a single Pt adatom at a B step (with a triangular microfacet) of Ti(0001) | RPBE (remark: the same calculation in r2SCAN+rVV10 missed its lab check on barriers) | hopping barrier on the upper terrace 0.179 eV | hopping barrier along the step's foot 0.160 eV | barrier for descending the step by a hop, from its upper edge 1.268 eV | Ehrlich-Schwoebel barrier by a hop (descent saddle less terrace saddle) 1.028 eV | barrier for descending the step by exchange, from its upper edge 0.463 eV | Ehrlich-Schwoebel barrier by exchange (descent saddle less terrace saddle) 0.223 eV
isolated Ni adatom at the B-type step (triangular microfacet) on Pd(111) | r2SCAN+rVV10 (remark: this method missed its lab check on barriers; the slab's magnetism may be an artefact) | hopping barrier on the upper terrace 0.166 eV | hopping barrier along the step's foot 0.405 eV | barrier for descending the step by a hop, from its upper edge 0.769 eV | Ehrlich-Schwoebel barrier by a hop (descent saddle less terrace saddle) 0.645 eV | barrier for descending the step by exchange, from its upper edge 0.207 eV | Ehrlich-Schwoebel barrier by exchange (descent saddle less terrace saddle) 0.083 eV
single In adatom at a square-microfacet (A-type) step on the Re(0001) surface | RPBE (remark: the same calculation in r2SCAN+rVV10 missed its lab check on barriers) | hopping barrier on the upper terrace 0.049 eV | hopping barrier along the step's foot 0.265 eV | barrier for descending the step by a hop, from its upper edge 0.108 eV | Ehrlich-Schwoebel barrier by a hop (descent saddle less terrace saddle) 0.157 eV | barrier for descending the step by exchange, from its upper edge 0.796 eV | Ehrlich-Schwoebel barrier by exchange (descent saddle less terrace saddle) 0.845 eV
a single Zr adatom at a B step (with a triangular microfacet) of Ru(0001) | DFT-PBEsol (remark: the same calculation in r2SCAN+rVV10 missed its lab check on barriers) | hopping barrier on the upper terrace 0.381 eV | hopping barrier along the step's foot 0.273 eV | barrier for descending the step by a hop, from its upper edge 0.982 eV | Ehrlich-Schwoebel barrier by a hop (descent saddle less terrace saddle) 0.829 eV | barrier for descending the step by exchange, from its upper edge 0.750 eV | Ehrlich-Schwoebel barrier by exchange (descent saddle less terrace saddle) 0.597 eV
single Au adatom at a square-microfacet (A-type) step on the Zn(0001) surface | RPBE (remark: the same calculation in r2SCAN+rVV10 missed its lab check on barriers) | hopping barrier on the upper terrace 0.125 eV | hopping barrier along the step's foot 0.303 eV | barrier for descending the step by a hop, from its upper edge 0.010 eV | Ehrlich-Schwoebel barrier by a hop (descent saddle less terrace saddle) -0.157 eV
single Bi adatom at a square-microfacet (A-type) step on the Ag(111) surface | DFT-PBEsol (remark: the same calculation in r2SCAN+rVV10 missed its lab check on barriers) | hopping barrier on the upper terrace 0.070 eV | hopping barrier along the step's foot 0.354 eV | barrier for descending the step by a hop, from its upper edge 0.638 eV | Ehrlich-Schwoebel barrier by a hop (descent saddle less terrace saddle) 0.500 eV | barrier for descending the step by exchange, from its upper edge 0.117 eV | Ehrlich-Schwoebel barrier by exchange (descent saddle less terrace saddle) -0.021 eV
isolated Sn adatom at a close-packed step edge of Nb(110) | RPBE (remark: the same calculation in r2SCAN+rVV10 missed its lab check on barriers; the slab's magnetism may be an artefact) | hopping barrier on the upper terrace 0.193 eV | hopping barrier along the step's foot 0.356 eV | barrier for descending the step by a hop, from its upper edge 0.836 eV | Ehrlich-Schwoebel barrier by a hop (descent saddle less terrace saddle) 0.597 eV | barrier for descending the step by exchange, from its upper edge 0.548 eV | Ehrlich-Schwoebel barrier by exchange (descent saddle less terrace saddle) 0.309 eV